According to optB86b-vdW on r²SCAN geometries, a Be interstitial defect (Be$_{i}$) in NbN in No. 187 (remark: not checked against measurements) has a dissolution energy of Be, referenced to bulk Be of 2.12 eV.
At the RPBE on rescaled r²SCAN geometries level, N at a vacancy trap on the V sublattice of V$_2$AlC in No. 194 (N neighboring 3 Al and 2 V, vacancy creation included, reference states: N$_2$(g) for added N, elemental vanadium for removed V) (remark: not checked against measurements) shows a heat of solution without zero-point correction of 3.18 eV and an E$_{sol}$ incl. r2SCAN ZPE of 3.22 eV.
According to DD-PBE0 on r²SCAN geometries, an extra Zn atom in amorphous Y2O3 (charge +1, Fermi level at mid-gap, mean over cells' lowest sites) (remark: not checked against measurements; a learned potential made the glass; the glass settled further in some cells) has a solution energy relative to a free Zn atom of -1.29 eV.
According to r²SCAN, an Ir interstitial defect (Ir$_{i}$) in TiC in No. 225 (remark: not checked against measurements; it pushes an atom of C off its site) has a dissolution energy of Ir, referenced to bulk Ir of 7.81 eV.
According to optB86b-vdW on r²SCAN geometries, a Zn interstitial defect (Zn$_{i}$) in Zr in No. 194 (remark: not checked against measurements) has a dissolution energy of Zn, referenced to bulk Zn of 1.68 eV.
At the r²SCAN+rVV10 on r²SCAN geometries level, an extra Sn atom in amorphous Ta2O5 (charge +2, Fermi level at mid-gap, mean over cells' lowest sites) (remark: not checked against measurements; a learned potential made the glass; the glass settled further in some cells) shows a dissolution energy relative to bulk Sn of -1.53 eV and a solution energy relative to a free Sn atom of -4.92 eV.
According to r²SCAN+rVV10, one N2 molecule in amorphous SiO_x (x = 1.5) in a supercell of composition Si$_{44}$O$_{66}$ (site of lowest insertion energy in one supercell, nearest atom of the unperturbed glass 3.02 Å from its center, tightest contact N–O 2.94 Å) (remark: not checked against measurements; the glass is a bond-switching model) has a gas insertion energy E$_{ins}$ (w.r.t. the free gas, negative for binding) of -0.26 eV and a ZPE correction to E$_{sol}$ of 0.03 eV.
According to optB86b-vdW on r²SCAN geometries, an Ir interstitial defect (Ir$_{i}$) in TiAlN$_2$ in No. 141 (alloy with ordered site occupancies) (remark: not checked against measurements) has a dissolution energy of Ir, referenced to bulk Ir of 9.16 eV.